[DFT-PBEsol] hydroxylated monoclinic HfO2(-111), with 2.3 terminal OH and 2.3 bridging OH per nm², band of the rock of CH3 bonded to In (the lower in wavenumber of 2 such; 2 modes per cell) at the reacting site after the step O-H* + InMe3 → O-InMe2* + CH4, 1.3 nm² cell (remark: such values missed their lab check in r2SCAN+rVV10; another conformer than in r2SCAN+rVV10; noisy force constants; the product may have lower forms): intensity-weighted centroid of the harmonic frequencies = 659 1/cm
[rev-vdW-DF2] alpha-cristobalite SiO2 (101) surface carrying 4.9 × 10¹⁴ single silanols/cm², band of the symmetric Ru-C stretch of C bonded to O and Ru (one mode per cell) at the reacting site after the step O-H* + RuCpEt(CO)2 → O-Ru(C5H5)(CO)2* + C2H6, 1.6 nm² cell (remark: such values missed their lab check in r2SCAN+rVV10; the product may have lower forms; less sure, as it couples to atoms that were held): ω_harm = 482 1/cm